Calculated properties

1. WFe4Zn (F-43m): r²SCAN mean atoms-in-molecules (AIM) basin volume for W 17.0 Å3, mean atoms-in-molecules (AIM) basin volume for Fe 11.4 Å3, mean atoms-in-molecules (AIM) basin volume for Zn 12.1 Å3
2. alpha-Ni₂P₂O₇: r2SCAN+U mean atoms-in-molecules (AIM) basin volume for Ni 9.7 Å3, mean atoms-in-molecules (AIM) basin volume for P 2.7 Å3, mean atoms-in-molecules (AIM) basin volume for O 13.4 Å3
3. Cs2 S14 Sn1 (#14): r2SCAN+rVV10 mean atoms-in-molecules (AIM) basin volume for Cs 37.9 Å3, mean atoms-in-molecules (AIM) basin volume for Sn 16.0 Å3, mean atoms-in-molecules (AIM) basin volume for S 26.8 Å3
4. Al4 Gd3 O12 Y1 (#6): r²SCAN mean atoms-in-molecules (AIM) basin volume for Gd 13.4 Å3, mean atoms-in-molecules (AIM) basin volume for Y 11.8 Å3, mean atoms-in-molecules (AIM) basin volume for Al 3.1 Å3, mean atoms-in-molecules (AIM) basin volume for O 11.8 Å3
5. Cl6 H8 N2 Re1 (#225): r2SCAN+rVV10 mean atoms-in-molecules (AIM) basin volume for N 14.7 Å3, mean atoms-in-molecules (AIM) basin volume for H 2.8 Å3, mean atoms-in-molecules (AIM) basin volume for Re 13.2 Å3, mean atoms-in-molecules (AIM) basin volume for Cl 28.0 Å3
6. C₁₃H₉Cl₂N₅OS₂ (#2): r2SCAN+rVV10 mean atoms-in-molecules (AIM) basin volume for C 9.1 Å3, mean atoms-in-molecules (AIM) basin volume for H 6.0 Å3, mean atoms-in-molecules (AIM) basin volume for O 17.5 Å3, mean atoms-in-molecules (AIM) basin volume for N 14.1 Å3, mean atoms-in-molecules (AIM) basin volume for S 24.9 Å3, mean atoms-in-molecules (AIM) basin volume for Cl 30.0 Å3
7. Bi1 Ca1 Pd1 (#62): r²SCAN mean atoms-in-molecules (AIM) basin volume for Ca 14.6 Å3, mean atoms-in-molecules (AIM) basin volume for Pd 25.7 Å3, mean atoms-in-molecules (AIM) basin volume for Bi 32.2 Å3
8. Ca1 La2 O6 V1 (#14): r2SCAN+U mean atoms-in-molecules (AIM) basin volume for Ca 10.7 Å3, mean atoms-in-molecules (AIM) basin volume for La 18.3 Å3, mean atoms-in-molecules (AIM) basin volume for V 6.8 Å3, mean atoms-in-molecules (AIM) basin volume for O 13.3 Å3
9. TiMnGa2 (P4/mmm): r²SCAN mean atoms-in-molecules (AIM) basin volume for Ti 11.9 Å3, mean atoms-in-molecules (AIM) basin volume for Mn 12.7 Å3, mean atoms-in-molecules (AIM) basin volume for Ga 17.3 Å3
10. EuBi3O4Cl4 (Pmm2): r2SCAN+rVV10 mean atoms-in-molecules (AIM) basin volume for Eu 15.4 Å3, mean atoms-in-molecules (AIM) basin volume for Bi 18.1 Å3, mean atoms-in-molecules (AIM) basin volume for O 11.8 Å3, mean atoms-in-molecules (AIM) basin volume for Cl 25.7 Å3
11. Mg3 Sc2 (#166): r²SCAN mean atoms-in-molecules (AIM) basin volume for Sc 20.7 Å3, mean atoms-in-molecules (AIM) basin volume for Mg 20.4 Å3
12. Ir3 Pt1 Zr4 (#6): r²SCAN mean atoms-in-molecules (AIM) basin volume for Zr 13.2 Å3, mean atoms-in-molecules (AIM) basin volume for Ir 24.0 Å3, mean atoms-in-molecules (AIM) basin volume for Pt 23.7 Å3
13. Cl9 Cu3 Mo1 (#9): r2SCAN+rVV10 mean atoms-in-molecules (AIM) basin volume for Cu 14.4 Å3, mean atoms-in-molecules (AIM) basin volume for Mo 12.0 Å3, mean atoms-in-molecules (AIM) basin volume for Cl 28.3 Å3
14. O6 Sb1 V2 (#102): r2SCAN+U mean atoms-in-molecules (AIM) basin volume for V 7.4 Å3, mean atoms-in-molecules (AIM) basin volume for Sb 9.0 Å3, mean atoms-in-molecules (AIM) basin volume for O 11.9 Å3
15. CaCm2H8 (Immm): r²SCAN mean atoms-in-molecules (AIM) basin volume for Ca 12.7 Å3, average Bader volume of Cm 18.2 Å3, mean atoms-in-molecules (AIM) basin volume for H 7.9 Å3
16. Si4 Ti5 (#62): r²SCAN mean atoms-in-molecules (AIM) basin volume for Ti 10.7 Å3, mean atoms-in-molecules (AIM) basin volume for Si 20.6 Å3
17. Cl7 Mo1 O1 Se1 (#2): r2SCAN+U+rVV10 mean atoms-in-molecules (AIM) basin volume for Mo 12.0 Å3, mean atoms-in-molecules (AIM) basin volume for O 18.6 Å3, mean atoms-in-molecules (AIM) basin volume for Se 14.4 Å3, mean atoms-in-molecules (AIM) basin volume for Cl 29.0 Å3
18. Li8 Mn2 O11 Pb2 (#1): r2SCAN+U mean atoms-in-molecules (AIM) basin volume for Li 3.1 Å3, mean atoms-in-molecules (AIM) basin volume for Pb 18.3 Å3, mean atoms-in-molecules (AIM) basin volume for Mn 7.1 Å3, mean atoms-in-molecules (AIM) basin volume for O 14.5 Å3
19. B12 Ba1 Y1 (#123): r²SCAN mean atoms-in-molecules (AIM) basin volume for Ba 21.3 Å3, mean atoms-in-molecules (AIM) basin volume for Y 15.4 Å3, mean atoms-in-molecules (AIM) basin volume for B 9.1 Å3
20. As1 Au5 Ba6 (#71): r²SCAN mean atoms-in-molecules (AIM) basin volume for Ba 27.4 Å3, mean atoms-in-molecules (AIM) basin volume for Au 36.1 Å3, mean atoms-in-molecules (AIM) basin volume for As 37.7 Å3
21. Bi1 Sn4 Te5 (#87): r2SCAN+rVV10 mean atoms-in-molecules (AIM) basin volume for Bi 29.3 Å3, mean atoms-in-molecules (AIM) basin volume for Sn 26.2 Å3, mean atoms-in-molecules (AIM) basin volume for Te 37.1 Å3
22. FeIr4Ga3 (P4/mmm): r²SCAN mean atoms-in-molecules (AIM) basin volume for Fe 9.2 Å3, mean atoms-in-molecules (AIM) basin volume for Ir 17.9 Å3, mean atoms-in-molecules (AIM) basin volume for Ga 9.7 Å3
23. Cs2RbAlCl6 (Fm-3m): r2SCAN+rVV10 mean atoms-in-molecules (AIM) basin volume for Cs 40.4 Å3, mean atoms-in-molecules (AIM) basin volume for Rb 24.9 Å3, mean atoms-in-molecules (AIM) basin volume for Al 4.1 Å3, mean atoms-in-molecules (AIM) basin volume for Cl 33.1 Å3
24. Al8 Mg1 Pt6 (#148): r²SCAN mean atoms-in-molecules (AIM) basin volume for Mg 5.2 Å3, mean atoms-in-molecules (AIM) basin volume for Pt 31.2 Å3, mean atoms-in-molecules (AIM) basin volume for Al 6.3 Å3
25. Ba2Ag5Zn4 (C2/m): r²SCAN mean atoms-in-molecules (AIM) basin volume for Ba 29.3 Å3, mean atoms-in-molecules (AIM) basin volume for Ag 24.9 Å3, mean atoms-in-molecules (AIM) basin volume for Zn 18.8 Å3
26. Au1 Ca1 Si1 (#12): r²SCAN mean atoms-in-molecules (AIM) basin volume for Ca 13.3 Å3, mean atoms-in-molecules (AIM) basin volume for Au 27.4 Å3, mean atoms-in-molecules (AIM) basin volume for Si 20.2 Å3
27. C₁₆H₁₅N₃O₂S (#2): r2SCAN+rVV10 mean atoms-in-molecules (AIM) basin volume for C 10.8 Å3, mean atoms-in-molecules (AIM) basin volume for H 6.5 Å3, mean atoms-in-molecules (AIM) basin volume for O 18.3 Å3, mean atoms-in-molecules (AIM) basin volume for N 12.7 Å3, mean atoms-in-molecules (AIM) basin volume for S 6.8 Å3
28. B2 Cr2 V1 (#127): r²SCAN mean atoms-in-molecules (AIM) basin volume for V 9.1 Å3, mean atoms-in-molecules (AIM) basin volume for Cr 9.3 Å3, mean atoms-in-molecules (AIM) basin volume for B 8.9 Å3
29. Mg8 Pd1 Zn2 (#12): r²SCAN mean atoms-in-molecules (AIM) basin volume for Mg 8.3 Å3, mean atoms-in-molecules (AIM) basin volume for Pd 54.2 Å3, mean atoms-in-molecules (AIM) basin volume for Zn 46.4 Å3
30. CsLiLa2S4 (Cmcm): r2SCAN+rVV10 mean atoms-in-molecules (AIM) basin volume for Cs 36.5 Å3, mean atoms-in-molecules (AIM) basin volume for Li 3.5 Å3, mean atoms-in-molecules (AIM) basin volume for La 21.7 Å3, mean atoms-in-molecules (AIM) basin volume for S 34.7 Å3
31. Cu3 Fe1 S4 (#215): r²SCAN mean atoms-in-molecules (AIM) basin volume for Cu 12.9 Å3, mean atoms-in-molecules (AIM) basin volume for Fe 10.1 Å3, mean atoms-in-molecules (AIM) basin volume for S 25.6 Å3
32. In8 Pd1 Sr2 (#123): r²SCAN mean atoms-in-molecules (AIM) basin volume for Sr 19.0 Å3, mean atoms-in-molecules (AIM) basin volume for Pd 22.5 Å3, mean atoms-in-molecules (AIM) basin volume for In 28.3 Å3